DFT results

With r2SCAN meta-GGA, we obtain for SnSi3 (P-4m2) a VRH shear modulus G of 53.04 GPa, a Hill-averaged Young's modulus of 129.9 GPa, an elastic constant C11 of 157.0 GPa, an elastic constant C12 of 26.33 GPa and an elastic constant C13 of 51.62 GPa.
Calculations on Mg2Au2Ga (P4/mbm) with PET-MAD-S 1.6 (machine-learned potential) yield a VRH shear modulus G of 22.63 GPa, a Hill-averaged Young's modulus of 61.90 GPa, a total energy with respect to the Immm structure of 9.91 meV per atom, a VRH Poisson's ratio of 0.368, a longitudinal sound velocity v_l (polycrystalline) of 3.455 km s⁻¹ and a polycrystalline shear wave velocity of 1.579 km s⁻¹.
With MACE-MPA-0 (machine-learned potential), we obtain for Cr₅Ga₂C₃ (R3̄m, rhombohedral) a VRH shear modulus G of 86.04 GPa, a Hill-averaged Young's modulus of 223.2 GPa, an elastic constant C11 of 313.7 GPa, an elastic constant C12 of 106.2 GPa, an elastic constant C13 of 129.0 GPa and an elastic constant C33 of 292.9 GPa.
Calculations on SrSiF (R3̄m, rhombohedral) with DFT-LDA yield a VRH shear modulus G of 44.11 GPa, a Hill-averaged Young's modulus of 110.4 GPa, a VRH Poisson's ratio of 0.251, a longitudinal sound velocity v_l (polycrystalline) of 5.820 km s⁻¹ and a polycrystalline shear wave velocity of 3.355 km s⁻¹.